{"formula": "Sr₂ZnIn₂", "sg": "C2/m", "xc": "DFT (r2SCAN)", "remark": "metallic, and in good metals electrons carry most of the heat", "B/G": 1.75, "longitudinal acoustic velocity [km/s]": 3.48, "shear wave velocity [km/s]": 1.98, "average elastic wave velocity v_m [km/s]": 2.20, "Debye temperature (Θ_D) [K]": 210, "minimum lattice thermal conductivity κ_min [W/mK]": 0.43}
{"formula": "cubic antiperovskite Ca₃PN", "xc": "DFT (r2SCAN)", "B/G": 1.18, "longitudinal acoustic velocity [km/s]": 7.44, "shear wave velocity [km/s]": 4.69, "average elastic wave velocity v_m [km/s]": 5.16, "Debye temperature (Θ_D) [K]": 559, "minimum lattice thermal conductivity κ_min [W/mK]": 1.2}
{"formula": "FePt3Sb8", "sg": "P2/m", "xc": "DFT (r2SCAN)", "remark": "metallic, and in good metals electrons carry most of the heat", "B/G": 1.89, "longitudinal acoustic velocity [km/s]": 4.24, "shear wave velocity [km/s]": 2.36, "average elastic wave velocity v_m [km/s]": 2.63, "Debye temperature (Θ_D) [K]": 275, "minimum lattice thermal conductivity κ_min [W/mK]": 0.61}
{"formula": "La2Cu4AlSi3", "sg": "P-4m2", "xc": "DFT (r2SCAN)", "remark": "metallic, and in good metals electrons carry most of the heat", "B/G": 1.62, "longitudinal acoustic velocity [km/s]": 5.65, "shear wave velocity [km/s]": 3.29, "average elastic wave velocity v_m [km/s]": 3.65, "Debye temperature (Θ_D) [K]": 420, "minimum lattice thermal conductivity κ_min [W/mK]": 1.0}
{"formula": "DyAl3", "sg": "R-3m", "xc": "DFT (r2SCAN)", "remark": "metallic, and in good metals electrons carry most of the heat", "B/G": 1.37, "longitudinal acoustic velocity [km/s]": 5.43, "shear wave velocity [km/s]": 3.30, "average elastic wave velocity v_m [km/s]": 3.64, "Debye temperature (Θ_D) [K]": 405, "minimum lattice thermal conductivity κ_min [W/mK]": 0.93}
{"formula": "Ba₂CaB₁₈", "sg": "P4/mmm", "xc": "DFT (r2SCAN)", "remark": "metallic, and in good metals electrons carry most of the heat", "B/G": 1.26, "longitudinal acoustic velocity [km/s]": 9.14, "shear wave velocity [km/s]": 5.67, "average elastic wave velocity v_m [km/s]": 6.25, "Debye temperature (Θ_D) [K]": 842, "minimum lattice thermal conductivity κ_min [W/mK]": 2.3}
{"formula": "Ca2Rh3AlSi4", "sg": "P-4m2", "xc": "DFT (r2SCAN)", "remark": "metallic, and in good metals electrons carry most of the heat", "B/G": 3.16, "longitudinal acoustic velocity [km/s]": 5.84, "shear wave velocity [km/s]": 2.76, "average elastic wave velocity v_m [km/s]": 3.10, "Debye temperature (Θ_D) [K]": 360, "minimum lattice thermal conductivity κ_min [W/mK]": 0.96}
{"formula": "Zr₄Cr", "sg": "I4/m", "xc": "DFT (r2SCAN)", "remark": "metallic, and in good metals electrons carry most of the heat", "B/G": 3.44, "longitudinal acoustic velocity [km/s]": 4.31, "shear wave velocity [km/s]": 1.97, "average elastic wave velocity v_m [km/s]": 2.22, "Debye temperature (Θ_D) [K]": 237, "minimum lattice thermal conductivity κ_min [W/mK]": 0.59}
{"formula": "Mn₆CoPt", "sg": "P4/mmm", "xc": "DFT (r2SCAN)", "remark": "metallic, and in good metals electrons carry most of the heat", "B/G": 1.45, "longitudinal acoustic velocity [km/s]": 5.11, "shear wave velocity [km/s]": 3.06, "average elastic wave velocity v_m [km/s]": 3.39, "Debye temperature (Θ_D) [K]": 424, "minimum lattice thermal conductivity κ_min [W/mK]": 1.1}
{"formula": "SrBi3Fe3TiO12", "sg": "R3", "xc": "r²SCAN+U", "B/G": 2.22, "longitudinal acoustic velocity [km/s]": 5.00, "shear wave velocity [km/s]": 2.65, "average elastic wave velocity v_m [km/s]": 2.96, "Debye temperature (Θ_D) [K]": 381, "minimum lattice thermal conductivity κ_min [W/mK]": 1.1}
{"formula": "NaInSe₂", "sg": "R3̄m", "xc": "DFT (r2SCAN)", "B/G": 1.62, "longitudinal acoustic velocity [km/s]": 3.95, "shear wave velocity [km/s]": 2.30, "average elastic wave velocity v_m [km/s]": 2.55, "Debye temperature (Θ_D) [K]": 263, "minimum lattice thermal conductivity κ_min [W/mK]": 0.57}
{"formula": "Sc5Zr5As6", "sg": "Amm2", "xc": "DFT (r2SCAN)", "remark": "metallic, and in good metals electrons carry most of the heat", "B/G": 1.70, "longitudinal acoustic velocity [km/s]": 5.82, "shear wave velocity [km/s]": 3.34, "average elastic wave velocity v_m [km/s]": 3.71, "Debye temperature (Θ_D) [K]": 411, "minimum lattice thermal conductivity κ_min [W/mK]": 0.96}
{"formula": "ZnGeAsP", "sg": "Cc", "xc": "DFT (r2SCAN)", "B/G": 1.55, "longitudinal acoustic velocity [km/s]": 5.46, "shear wave velocity [km/s]": 3.21, "average elastic wave velocity v_m [km/s]": 3.56, "Debye temperature (Θ_D) [K]": 383, "minimum lattice thermal conductivity κ_min [W/mK]": 0.86}
{"formula": "Au₂GeS₃", "sg": "Cmc2₁", "xc": "r²SCAN+rVV10", "B/G": 2.04, "longitudinal acoustic velocity [km/s]": 2.50, "shear wave velocity [km/s]": 1.36, "average elastic wave velocity v_m [km/s]": 1.52, "Debye temperature (Θ_D) [K]": 159, "minimum lattice thermal conductivity κ_min [W/mK]": 0.36}
{"formula": "Y₂RuAu", "sg": "P4/mmm", "xc": "DFT (r2SCAN)", "remark": "metallic, and in good metals electrons carry most of the heat", "B/G": 2.65, "longitudinal acoustic velocity [km/s]": 4.11, "shear wave velocity [km/s]": 2.06, "average elastic wave velocity v_m [km/s]": 2.31, "Debye temperature (Θ_D) [K]": 248, "minimum lattice thermal conductivity κ_min [W/mK]": 0.60}
{"formula": "YPSe₂S₂", "sg": "P1̄", "xc": "r²SCAN+rVV10", "B/G": 1.90, "longitudinal acoustic velocity [km/s]": 3.25, "shear wave velocity [km/s]": 1.80, "average elastic wave velocity v_m [km/s]": 2.01, "Debye temperature (Θ_D) [K]": 205, "minimum lattice thermal conductivity κ_min [W/mK]": 0.45}
{"formula": "SrNiPdGa₂", "sg": "I4̄m2", "xc": "DFT (r2SCAN)", "remark": "metallic, and in good metals electrons carry most of the heat", "B/G": 3.90, "longitudinal acoustic velocity [km/s]": 3.66, "shear wave velocity [km/s]": 1.60, "average elastic wave velocity v_m [km/s]": 1.81, "Debye temperature (Θ_D) [K]": 201, "minimum lattice thermal conductivity κ_min [W/mK]": 0.53}
{"formula": "Y₂CoNi₃Si₄", "sg": "P4̄m2", "xc": "DFT (r2SCAN)", "remark": "metallic, and in good metals electrons carry most of the heat", "B/G": 1.79, "longitudinal acoustic velocity [km/s]": 6.57, "shear wave velocity [km/s]": 3.72, "average elastic wave velocity v_m [km/s]": 4.13, "Debye temperature (Θ_D) [K]": 503, "minimum lattice thermal conductivity κ_min [W/mK]": 1.3}
{"formula": "Mn₆OF₁₁", "sg": "C2", "xc": "r²SCAN+U", "B/G": 3.19, "longitudinal acoustic velocity [km/s]": 6.05, "shear wave velocity [km/s]": 2.85, "average elastic wave velocity v_m [km/s]": 3.20, "Debye temperature (Θ_D) [K]": 408, "minimum lattice thermal conductivity κ_min [W/mK]": 1.2}
{"formula": "Ag₃In₂(AsO₄)₃", "sg": "C2/c", "xc": "DFT (r2SCAN)", "B/G": 2.74, "longitudinal acoustic velocity [km/s]": 4.70, "shear wave velocity [km/s]": 2.33, "average elastic wave velocity v_m [km/s]": 2.62, "Debye temperature (Θ_D) [K]": 328, "minimum lattice thermal conductivity κ_min [W/mK]": 0.92}
{"formula": "ordered Ba₀.₅Sr₀.₅La₂O₄", "sg": "Pmc2₁", "xc": "DFT (r2SCAN)", "B/G": 1.87, "longitudinal acoustic velocity [km/s]": 4.64, "shear wave velocity [km/s]": 2.59, "average elastic wave velocity v_m [km/s]": 2.89, "Debye temperature (Θ_D) [K]": 332, "minimum lattice thermal conductivity κ_min [W/mK]": 0.82}
{"formula": "Sc₂MgZrC", "sg": "P4/mmm", "xc": "DFT (r2SCAN)", "remark": "metallic, and in good metals electrons carry most of the heat", "B/G": 1.33, "longitudinal acoustic velocity [km/s]": 7.32, "shear wave velocity [km/s]": 4.49, "average elastic wave velocity v_m [km/s]": 4.96, "Debye temperature (Θ_D) [K]": 549, "minimum lattice thermal conductivity κ_min [W/mK]": 1.3}
{"formula": "Ag₉InAl₂", "sg": "P4/mmm", "xc": "DFT (r2SCAN)", "remark": "metallic, and in good metals electrons carry most of the heat", "B/G": 4.20, "longitudinal acoustic velocity [km/s]": 3.85, "shear wave velocity [km/s]": 1.64, "average elastic wave velocity v_m [km/s]": 1.85, "Debye temperature (Θ_D) [K]": 213, "minimum lattice thermal conductivity κ_min [W/mK]": 0.59}
{"formula": "Ba3Zr2O6", "sg": "I4/mmm", "xc": "DFT (r2SCAN)", "remark": "metallic, and in good metals electrons carry most of the heat", "B/G": 1.64, "longitudinal acoustic velocity [km/s]": 5.51, "shear wave velocity [km/s]": 3.20, "average elastic wave velocity v_m [km/s]": 3.55, "Debye temperature (Θ_D) [K]": 407, "minimum lattice thermal conductivity κ_min [W/mK]": 0.98}